Computed values

r²SCAN+rVV10 predicts that a supported Ni6 cluster on low-cristobalite SiO2(101) covered with OSiMe3 at 2.4 groups/nm² and OH at 2.4 groups/nm² (lowest in energy among the heaped or upright isomers) (remark: may include a change of the surface itself; an atom lies within the surface) has a shortest Ni-Ni distance within the cluster of 2.25 Å, a shortest distance to a surface H atom of 1.74 Å, a net Bader charge on the cluster of 0.31 e, a net Hirshfeld spin moment on the cluster of 4.1 μB and an adhesion energy against the free cluster frozen in this shape (positive if bound) of 2.20 eV.
r²SCAN+rVV10 predicts that Ni 3-mer on clean Si(100) reconstructed p(2×2) with buckled dimers (lowest-energy flat-lying configuration) (remark: an atom lies within the surface; the lowest form lies wholly beneath the top layer; the flat form isn't level) has a shortest Ni-Ni distance within the cluster of 2.74 Å, a shortest distance to a surface Si atom of 2.22 Å, a net Bader charge on the cluster of -0.65 e, a net Hirshfeld spin moment on the cluster of 0.0 μB and an adhesion energy against the free cluster frozen in this shape (positive if bound) of 10.41 eV.